DFT results

| Crystal | Space group | Theory | AFM–PM transition temperature TN [K] | Mean-field ordering temperature [K] | Weiss constant θ [K] | Spin wave (SW) bandwidth WSW [meV] | Speed of the fastest magnons [km s⁻¹] |
|---|---|---|---|---|---|---|---|
| orthorhombic Ti2IrAu2 | Cmmm | r2SCAN | 205 | 311 | 193 | 513 | 33 |